DFT results

With DD-RSH-CAM, we obtain for a neutral interstitial Cu atom in AuRbC2 [P4/mmm] (32-site supercell) (remark: doubtful) a total spin magnetic moment of the cell of 0.000 μB and a largest local magnetic moment (spin contribution) of 0.000 μB.
Calculations on a Cu atom occupying a Ge lattice site in a sheet of Ge2AlTaO6 (substitution level 1/6) with DFT-r2SCAN yield a total spin magnetic moment of the cell of 1 μB and a largest local magnetic moment (spin contribution) of 0.503 μB.
With r2SCAN+D3(BJ), we obtain for a neutral Al vacancy (site 5 of 6) in GaAl6N3P4 [R3m] (42-atom cell) (remark: doubtful) a total spin magnetic moment of the cell of 0.336 μB and a largest local magnetic moment (spin contribution) of 0.056 μB.
With DFT-HSE06, we obtain for Hf substituting for Sb in Rb3SbF6 [R3] (1 in 4) (remark: doubtful) a total spin magnetic moment of the cell of 1 μB.